First-principles data

1. monoclinic ordered BiBr0.5I2.5 (Cm), Br_I⁰ (site 1 of 3), 24-atom cell, from the pure elements: r2SCAN+D3(BJ) (remark: doubtful: it includes the strain energy of another functional's geometry) ΔEf -0.33 eV